- Mg2Pt3Si (space group R-3m), neutral Mg(Si), 24-atom host supercell: HSE06 density of states within about 0.4 eV of the Fermi level 0.187 states/eV per atom
- CoPd7 (space group C2/m), Fe(Co), 1 in every 4 substituted: r2SCAN+rVV10 density of states within about 0.4 eV of the Fermi level 0.993 states/eV per atom, spin polarisation near the Fermi level -34.70 %, net spin moment of the cell 20.02 μB, largest spin moment on one atom 3.605 μB
- Sr2Au2Al (space group C2/m), neutral Va(Sr) (8-fold site), 30-atom host supercell: GGA-PBEsol density of states within about 0.4 eV of the Fermi level 0.611 states/eV per atom
- MoCuAl2 (space group Cmmm), neutral Mo-on-Cu antisite, 32-atom cell: GGA-PBEsol density of states within about 0.4 eV of the Fermi level 0.497 states/eV per atom
- Li2RhGa (space group F-43m), neutral Rh(Ga), 32-atom host supercell: LDA density of states within about 0.4 eV of the Fermi level 0.398 states/eV per atom
- Ag3GeS4 (space group Pmn21), neutral Va(Ge), 32-atom host supercell: GGA-PBEsol density of states within about 0.4 eV of the Fermi level 0.425 states/eV per atom
- YCu4Ga (space group Cmmm), neutral Va(Cu) (6-fold site), 36-atom host supercell: HSE06 density of states within about 0.4 eV of the Fermi level 0.386 states/eV per atom
- Ni2In3 (space group P-3m1), Mn(In) (11-fold site), 1 in every 18 substituted: GAM (remark: doubtful: the average over energy may be far from the value at the Fermi level itself, and can even change the other way) density of states within about 0.4 eV of the Fermi level 0.378 states/eV per atom
- RuCo4Si5 (space group P4/mmm), Cu substituting for Co (next to 5 Co, 1 Ru and 8 Si), 1 in 16: r²SCAN density of states within about 0.4 eV of the Fermi level 0.328 states/eV per atom, spin polarisation near the Fermi level -34.50 %, largest spin moment on one atom 1.035 μB
- La8As3PSe4 (space group R-3m), Y(La) (next to 2 As, 1 P and 3 Se), 1 in every 16 substituted: HSE06 density of states within about 0.4 eV of the Fermi level 0.336 states/eV per atom
- La3NiAl5 (space group P31m), Sn(Al) (9-fold site), 1 in every 15 substituted: r²SCAN density of states within about 0.4 eV of the Fermi level 0.589 states/eV per atom
- Nb4WAl (space group C2/m): r²SCAN density of states within about 0.4 eV of the Fermi level 0.900 states/eV per atom
- Nb3Mo3CoAl (space group R3), Pd(Co), 1 in every 4 substituted: HSE06 density of states within about 0.4 eV of the Fermi level 0.658 states/eV per atom, spin polarisation near the Fermi level 6.63 %, net spin moment of the cell 9.11 μB, largest spin moment on one atom 2.232 μB
- UOS (space group P4/nmm), As(S), 1 in every 8 substituted: HSE06 (remark: doubtful) density of states within about 0.4 eV of the Fermi level 0.200 states/eV per atom, spin polarisation near the Fermi level 73.08 %
- RbO8 (space group C2/m): GGA-PBEsol (remark: doubtful: the average over energy may be far from the value at the Fermi level itself, and can even change the other way) density of states within about 0.4 eV of the Fermi level 0.420 states/eV per atom
- MnCo2Sn (space group Fm-3m), Cu(Co), 1 in every 16 substituted: r²SCAN density of states within about 0.4 eV of the Fermi level 0.423 states/eV per atom, spin polarisation near the Fermi level 11.50 %, largest spin moment on one atom 3.534 μB
- TiRh3 (space group Pm-3m), Bi(Ti), 25% Bi-doped: GGA-PBEsol density of states within about 0.4 eV of the Fermi level 0.801 states/eV per atom
- Sn4Ge2PbSi (space group Cm): rMS-RPBEl density of states within about 0.4 eV of the Fermi level 0.098 states/eV per atom
- Ti2V2C3N (space group R-3m), neutral N(i), 32-atom host supercell: HSE06 density of states within about 0.4 eV of the Fermi level 0.274 states/eV per atom
- Ge, Zn(Ge), 1 in every 54 substituted: LDA density of states within about 0.4 eV of the Fermi level 0.105 states/eV per atom
- Zr2AgS4 (space group I41/amd): rMGGAC density of states within about 0.4 eV of the Fermi level 0.398 states/eV per atom
- Pd5HgAs (space group P4/mmm): GGA-PBEsol density of states within about 0.4 eV of the Fermi level 0.439 states/eV per atom
- Ba3LaIn4 (space group P4/mmm): r2SCAN+SOC density of states within about 0.4 eV of the Fermi level 0.688 states/eV per atom
- Ru2B3 (space group P63/mmc): r2SCAN+rVV10 density of states within about 0.4 eV of the Fermi level 0.188 states/eV per atom
- TiVS3 (space group P21/m), Sb(S) (4-fold site), 1 in every 18 substituted: BEEF-vdW density of states within about 0.4 eV of the Fermi level 0.683 states/eV per atom
- Sr2Ag2PBi (space group P3m1), neutral Va(Sr) (site 2 of 2), 24-atom host supercell: GGA-PBEsol density of states within about 0.4 eV of the Fermi level 0.247 states/eV per atom
- SrPdAuGa2 (space group Cmme), Cu substituting for Pd, 1 in 6: GGA-PBEsol density of states within about 0.4 eV of the Fermi level 0.474 states/eV per atom
- PtCu2Zn3 (space group P-3m1), Mg(Zn) (next to 7 Cu, 1 Pt and 6 Zn), 1 in every 18 substituted: MS0 (remark: doubtful) density of states within about 0.4 eV of the Fermi level 0.286 states/eV per atom
- Pd4Au3Al (space group I4/mmm), neutral Va(Au) (next to 4 Al and 8 Pd), 32-atom host supercell: rev-vdW-DF2 density of states within about 0.4 eV of the Fermi level 0.434 states/eV per atom
- Mg3Y3PdCuGa (space group P-6): r2SCAN-L density of states within about 0.4 eV of the Fermi level 0.718 states/eV per atom
- MnFe3Si8 (space group P4/mmm): MVS density of states within about 0.4 eV of the Fermi level 0.402 states/eV per atom, spin polarisation near the Fermi level 8.52 %, largest spin moment on one atom 0.718 μB
- MoPt4 (space group I4/mmm), Ag(Pt) (next to 12 Pt), 12.5% Ag-doped: optPBE-vdW density of states within about 0.4 eV of the Fermi level 0.851 states/eV per atom